Relaxed structures from a DFT study of P on Si's site next to Ti on Hf's site in HfSiO4 (I41/amd)

They can include metastable forms, forms that only their symmetry keeps from distorting, and reference structures, such as a clean host or a free molecule. Many lattices were held, and may come from another functional. Learned potentials proposed many of the starting structures, and made any amorphous part.

A supercell with the defect (29 Hf, 120 O, 1 P, 29 Si and 1 Ti atoms, charge -3, net moment 2 μB), relaxed in HSE06:
180
Lattice="9.8718 3.2906 8.9562 3.2906 -9.8718 -8.9562 -3.2906 9.8718 -8.9562" pbc="T T T"
O 0.011 0.435 -16.748
Si 0.014 1.649 -15.67
O 1.245 -1.654 -15.266
O 1.229 1.653 -14.591
Hf 3.318 1.643 -14.175
O 3.3 -0.43 -13.769
O -0.018 3.717 -13.115
Si 3.3 -1.648 -12.696
Hf 0.005 1.643 -12.691
O 2.074 -4.939 -12.267
O 2.071 1.661 -12.268
O 4.488 1.682 -12.266
O 4.481 -1.66 -11.589
O 2.074 -1.641 -11.62
Si 3.286 -4.933 -11.186
Si 3.284 1.661 -11.181
Hf 0.001 4.936 -11.2
O 0.024 0.429 -10.779
O -0.017 2.852 -10.79
O 6.599 2.887 -10.754
O 6.574 0.455 -10.657
O 3.303 -6.15 -10.11
O 3.288 -3.716 -10.112
O 3.291 0.445 -10.114
O 3.28 2.868 -10.092
Hf 3.288 -8.224 -9.698
Hf 3.309 -1.617 -9.705
Si 0.005 1.645 -9.702
Si 6.578 1.702 -9.655
Hf 3.292 4.969 -9.706
O 1.221 -1.648 -9.291
O 5.35 -1.632 -9.279
O -1.226 4.945 -9.285
O 1.184 4.905 -9.329
O 5.397 4.911 -9.322
O -1.285 8.217 -8.659
O 5.369 -4.911 -8.628
O 1.211 1.667 -8.614
O 5.363 1.714 -8.575
O 7.795 1.69 -8.578
Hf 3.279 -4.92 -8.212
Si 6.585 -1.629 -8.24
Hf 3.29 1.764 -8.173
Si 0 4.926 -8.218
Si 6.583 4.936 -8.214
O 3.297 6.114 -8.028
O 3.308 -7.009 -7.794
O 3.275 -2.837 -7.803
O 3.274 -0.387 -7.796
O 3.294 3.791 -7.733
O 6.583 -2.844 -7.146
O 6.587 -0.417 -7.144
O -0.021 3.71 -7.138
O 6.615 3.724 -7.129
O 0.02 6.132 -7.127
O 6.563 6.135 -7.116
Hf 6.58 -4.926 -6.731
Si 3.275 -1.611 -6.734
Hf -0.004 1.644 -6.715
Hf 6.588 1.661 -6.698
Si 3.309 5.173 -6.678
Hf 0.072 8.221 -6.738
O 2.072 -4.94 -6.33
O 4.499 -4.93 -6.312
O 8.681 1.641 -6.289
O 2.069 1.662 -6.288
O 4.508 1.657 -6.275
O 2.122 8.134 -6.243
O 4.618 8.149 -5.991
O 4.498 -1.635 -5.668
O 8.664 -1.643 -5.662
P 3.347 7.295 -5.72
O 2.071 -1.628 -5.637
O 2.056 4.834 -5.613
O 4.543 4.803 -5.6
O 8.674 4.927 -5.633
Hf 6.58 -1.637 -5.26
Si 3.274 -4.939 -5.24
Si 3.285 1.649 -5.214
Si 9.909 1.643 -5.225
Hf 0.022 4.926 -5.221
Hf 6.577 4.926 -5.217
O 6.578 -6.143 -4.845
O 6.572 -3.72 -4.833
O 0 0.428 -4.81
O 6.591 0.439 -4.818
O -0.016 2.849 -4.809
O 6.61 2.852 -4.815
O 0.009 6.999 -4.807
O 6.67 6.975 -4.78
O 3.28 -3.723 -4.163
O 9.876 -3.706 -4.16
O 3.282 0.423 -4.15
O 9.893 0.431 -4.143
O 3.274 2.828 -4.099
O 9.903 2.861 -4.148
O 3.25 6.984 -4.149
O 3.267 9.512 -3.967
Hf 3.286 -1.648 -3.752
Si 6.575 -4.939 -3.75
Hf 9.867 -1.647 -3.733
Si -0.003 1.638 -3.727
Si 6.595 1.646 -3.724
Hf 3.292 4.886 -3.707
Si 6.6 8.215 -3.741
O 5.354 -1.613 -3.396
O 7.793 -1.632 -3.396
O 1.215 -1.638 -3.309
O 1.209 4.917 -3.306
O 5.378 4.913 -3.297
O 7.81 4.895 -3.304
O 5.341 -4.977 -2.702
O 7.801 -4.96 -2.692
O 5.364 1.668 -2.67
O 7.821 1.677 -2.668
O 5.394 8.196 -2.657
O 1.212 1.639 -2.647
O 7.805 8.232 -2.641
Hf 3.29 8.332 -2.374
Hf 9.86 -4.945 -2.257
Si 6.574 -1.631 -2.312
Hf 3.299 1.633 -2.232
Hf 9.881 1.638 -2.234
Si 6.595 4.911 -2.225
O 3.277 -2.858 -1.851
O 3.293 6.154 -1.864
O 9.848 -2.853 -1.836
O 3.269 -0.437 -1.846
O 9.857 -0.437 -1.826
O 3.284 3.719 -1.807
O 6.547 -2.909 -1.362
O 6.608 -0.366 -1.321
O 6.603 6.134 -1.157
O 6.555 10.303 -1.159
O 6.584 3.706 -1.137
Si 3.24 -1.649 -0.756
Si 3.289 4.97 -0.761
Hf 6.568 8.218 -0.758
Si 9.853 -1.651 -0.726
Hf 6.593 1.599 -0.716
O 11.105 -4.91 -0.319
O 2.076 1.633 -0.331
O 4.496 1.643 -0.348
O 8.677 1.662 -0.341
O 4.525 8.233 -0.33
O 11.119 -1.657 0.301
O 8.661 4.923 0.333
O 4.503 4.956 0.326
O 4.387 -1.63 0.355
O 8.706 -1.641 0.4
Ti 6.483 -1.637 0.523
Si 3.295 1.642 0.745
Si 9.88 1.646 0.749
Hf 6.582 4.918 0.748
Hf 6.578 11.513 0.76
O 6.588 0.47 1.106
O 6.58 2.88 1.194
O 6.596 7.006 1.153
O 6.588 9.439 1.157
O 3.288 0.438 1.835
O 9.886 0.441 1.837
O 3.295 2.868 1.809
O 9.878 2.866 1.823
Hf 9.822 -1.648 2.226
Si 6.584 1.612 2.235
Si 6.595 8.221 2.23
O 7.795 4.944 2.648
O 5.365 4.951 2.647
O 5.362 1.64 3.314
O 7.805 1.633 3.313
O 7.802 8.226 3.317
Hf 9.853 1.628 3.74
Si 6.58 4.933 3.732
O 9.937 -0.427 4.159
O 6.591 3.738 4.813
Hf 6.578 1.543 5.246
O 8.667 1.651 5.637
O 8.66 4.944 6.313
Si 9.867 1.648 6.722
O 9.854 2.865 7.799
